Computed values

HSE gives C on O's site in wurtzite BeO in P63mc (remark: this charge state isn't settled) a nearest-neighbour C–Be distance, charge state +1 of 1.89 Å, a C dopant offset from the lattice site at q = +1 of 0.02 Å, a nearest-neighbour C–Be distance, charge state 0 of 1.74 Å, a C dopant offset from the lattice site at q = 0 of 0.06 Å, a nearest-neighbour C–Be distance, charge state -1 of 1.68 Å and a C dopant offset from the lattice site at q = -1 of 0.11 Å.